{"compound": "the gas-phase abstraction Ir(acac)3 + CH3 → Ir(CH3C(O)CHC(CH2)O)(acac)2 + CH4", "system": "acac: acetylacetonate", "method": "r²SCAN-D4//ωB97X-D3(BJ)", "remark": "the same calculation in ωB97M-V missed its lab check on activation energies", "activation enthalpy ΔH‡ at 298 K for the doublet pathway from isolated reactants [kJ mol⁻¹]": 19.6}
{"compound": "gas-phase silylation MoHCp(CO)3 + Si2H6 → Mo(SiH3)Cp(CO)3 + SiH4", "method": "PBE0-D3(BJ)//ωB97X-D3(BJ)", "remark": "not checked against measurements", "activation enthalpy ΔH‡ at 298 K for the singlet pathway from isolated reactants [kJ mol⁻¹]": 253.3}
{"compound": "the gas-phase protolysis Al(CH3CH(CH3)O)(CH3)2 + PH3 → Al(CH3)2(PH2) + CH3CH(CH3)OH", "method": "CCSD(T)//ωB97X-D3(BJ)", "remark": "the same calculation in ωB97M-V missed its lab check on activation energies; the saddle lies below the separated products", "activation enthalpy ΔH‡ at 298 K for the singlet pathway from isolated reactants [kJ mol⁻¹]": 74.1}
{"compound": "homogeneous gas-phase protolytic reaction between Ti(CH3)(NH2)Cl2 and NH3 producing Ti(CH3)(NH2)2Cl and HCl", "method": "ωB97M-V//ωB97X-D3(BJ)", "remark": "this method missed its lab check on activation energies; the saddle lies below the separated products", "activation enthalpy ΔH‡ at 298 K for the singlet pathway from isolated reactants [kJ mol⁻¹]": 61.3}